First-principles data

orthorhombic Ag$_2$SnSe$_2$Te [Cmc2$_1$], P = 1.5 GPa; PBEsol; mean atomic volume 27.8 Å^3/atom
trigonal SrCu$_2$PbSb$_2$ [P$\bar{3}$m1]; PBEsol; mean atomic volume 24.5 Å^3/atom
Co6Cu3AlIn2 [C2/m]; r2SCAN; near-Fermi-level density of states (DOS, window half-width ≈ 0.4 eV) 0.566 states/eV per atom; spin polarization near E$_F$ -44.66 %; largest atomic spin magnetic moment 1.713 Bohr magnetons
monoclinic Sr$_5$LaN$_4$ [C2/m], under biaxial strain of +1% in the (100) plane; r2SCAN; mean atomic volume 24.4 Å^3/atom
monoclinic Ni$_2$ZnSi$_2$ [C2/m]; PBEsol; Debye temperature from elastic wave velocities 414.0 K
Hf2TlC [P63/mmc], +3% uniaxial strain along [0001]; HSE12s; calculated band-gap energy 0.00 eV
SnPtS4 [P-4m2], +1% uniaxial strain along [001]; PBEsol; mean atomic volume 21.8 Å^3/atom
GeGaBiSe [P3m1]; PET-OMat-S+D3(BJ) (machine-learned potential); mean atomic volume 27.7 Å^3/atom
WIrCo2 [Cmcm], -1.6% biaxial strain in the (010) plane; PET-OMat-S (machine-learned potential); energy difference ΔE with respect to the unstrained lattice 11.99 meV per atom; average in-plane stress (σ$_{xx}$ + σ$_{yy}$)/2 (tensile > 0) -9.747 GPa
monoclinic MgHg$_2$S$_3$ [Cc]; WC (remark: doubtful: it includes the strain energy of another functional's geometry); enthalpy of formation -0.58 eV atom⁻¹
monoclinic AuAl$_2$S$_3$I [Cm]; PBEsol; enthalpy of formation -0.75 eV atom⁻¹
MgTa4InC2 [P-6m2]; r2SCAN; calculated band-gap energy 0.00 eV
monoclinic Cu$_2$HgSiSeS$_2$Te [Cm], +3% strain along [001], no Poisson relaxation; r2SCAN; energy difference ΔE with respect to the unstrained lattice 6.166 meV per atom; applied uniaxial stress (σ > 0 for tension) 2.905 GPa
orthorhombic Ag$_5$Al$_4$ [Immm], under biaxial strain of -1.2% in the (010) plane; LDA; near-Fermi-level density of states (DOS, window half-width ≈ 0.2 eV) 0.348 states/eV per atom
Al2Ti2O7 [C2/c], at 3 GPa; r2SCAN; effective mass of electrons 2.45 m_0
Rb2Cu2STe [Amm2], -3% uniaxial strain along [010]; PET-MAD-S 1.6 (machine-learned potential); mean atomic volume 33.6 Å^3/atom
rhombohedral Ni$_2$Cu$_2$Zn [R$\bar{3}$m]; r2SCAN; crystal density 8.998 g/cc; average nearest-neighbor distance 2.479 Å; cell parameter a 2.531 Å; lattice parameter c 30.93 Å; average nearest-neighbor distance at the 12-coordinate Ni site 2.498 Å
tetragonal Mg$_3$BN$_3$ [P4/mmm]; vdW-DF2 (remark: without LO-TO splitting); highest optical phonon frequency at Γ 1686 cm-1
monoclinic InSbSe$_4$ [C2/m], lattice fixed to that of RhSbSe$_4$; rVV10; near-Fermi-level density of states (DOS, window half-width ≈ 0.2 eV) 0.631 states/eV per atom
monoclinic Sb$_7$PS$_{12}$ [Pm]; HSE06+D3; calculated band-gap energy 1.49 eV
CdCeCu2 [P63/mmc]; PBEsol; enthalpy of formation -0.10 eV atom⁻¹
MoMnAs [P42/mmc]; PET-OMat-S (machine-learned potential); mean atomic volume 15.3 Å^3/atom
monoclinic AgAuS [P2$_1$/m]; r2SCAN+D3(BJ); cell parameter a 4.090 Å; lattice parameter b 5.929 Å; lattice parameter c 5.749 Å; crystal density 8.508 g/cc; average nearest-neighbor distance 2.397 Å; vs experiment: AgAuS (petrovskaite): density 9.44 g/cm³ (X-ray density)
LaCoNb2O7Cl [P4/mmm]; r2SCAN; magnetic moment 0.25 μB per atom